First-principles data

LDA predicts that the (100) face of Cu8Al3 in #12 (11.9-Å-thick slab) has a density of states N(E) averaged over approximately E_F ± 0.2 eV of 0.370 states/eV per atom.

r²SCAN gives Pd4Sn in #43 a density of states N(E) averaged over approximately E_F ± 0.2 eV of 0.478 states/eV per atom.

PBEsol predicts that the (110) face of rutile vanadium dioxide in #136 (9.6-Å-thick slab) has a density of states N(E) averaged over approximately E_F ± 0.2 eV of 0.384 states/eV per atom, a degree of spin polarisation around E_F of 79.34 % and a largest atomic spin magnetic moment of 1.266 Bohr magnetons.

MS-B86bl gives a (100) film of NbPt6Ni2 (about 11 Å thick (on the ordered crystal's own axes), with Au for the outermost Pt) a density of states N(E) averaged over approximately E_F ± 0.2 eV of 0.828 states/eV per atom.

PBEsol gives the (100) face of Au2GeBi2 in #2 (7.9-Å-thick slab) a density of states N(E) averaged over approximately E_F ± 0.2 eV of 0.364 states/eV per atom.

r²SCAN predicts that a (100)-oriented film of Mn2Hg5 (ca. 10 Å thick, outermost mercury exchanged for silver) has a density of states N(E) averaged over approximately E_F ± 0.2 eV of 0.471 states/eV per atom, a degree of spin polarisation around E_F of -12.73 % and a largest atomic spin magnetic moment of 4.124 Bohr magnetons.

r²SCAN gives a (11-20) film of PdAuCuSn2 (about 9 Å thick (on the ordered crystal's own axes), with In for the outermost Sn) a density of states N(E) averaged over approximately E_F ± 0.2 eV of 0.389 states/eV per atom.

LDA gives Pd2ZnIn in #225 a density of states N(E) averaged over approximately E_F ± 0.2 eV of 0.358 states/eV per atom and a mean Fermi speed of 9.815 10⁵ m/s.

PBEsol gives the (110) face of BaCaZn in #129 (10.9-Å-thick slab) a density of states N(E) averaged over approximately E_F ± 0.2 eV of 1.031 states/eV per atom.

optPBE-vdW gives the (110) face of SrCaAg in #107 (10.7-Å-thick slab) a density of states N(E) averaged over approximately E_F ± 0.2 eV of 0.895 states/eV per atom.

MS-B86bl predicts that a (0001) film of Ta2Nb5 (about 13 Å thick ({111} on the underlying cubic axes), with Mo for the outermost Ta) has a density of states N(E) averaged over approximately E_F ± 0.2 eV of 1.150 states/eV per atom.

LDA predicts that the (110) surface of In6P2As3Sb in P2/m (10.3 Å film) has a density of states N(E) averaged over approximately E_F ± 0.2 eV of 0.279 states/eV per atom.